Simulation summary

* In2PbF4 (I4/mmm, #139), atomically thin sheet, 2-layer-thick film: HISS+SOC ionization potential 4.95 eV